First-principles data

formula	space group	method	remark	result	experiment
Cs2Pt3S4	Fmmm	G0W0 with spin-orbit coupling	-	computed band-gap energy 2.72 eV	-
Gd2Bi	I4/mmm	r2SCAN	-	volume 30.7 Å^3/atom	-
Al2Sb4O13	C2/m, No. 12	r2SCAN	-	B_0 182 GPa	-
WOCl2	C2/m	r²SCAN+rVV10	-	crystallographic density D_x 5.94 g/cm³; energy relative to competing phases -15 meV/atom; atomisation energy per atom 4.99 eV per atom; density of states at the Fermi energy 0.26 per eV per atom	WOCl2 (monoclinic): density = 5.92 g/cm³
(PH4)(HS)	P4/nmm, No. 129	HSE06	-	computed band-gap energy 3.98 eV	-
natroxalate (Na2C2O4)	-	r²SCAN+rVV10	-	computed band-gap energy 3.81 eV	-
KCoF4	Pnma, No. 62	r²SCAN+U	the crystal is unstable	decomposition energy per F2 released 3.48 eV per molecule	-
K2MgH4	I4/mmm	PBE	-	net magnetic moment μ 0.00 Bohr magnetons per atom	-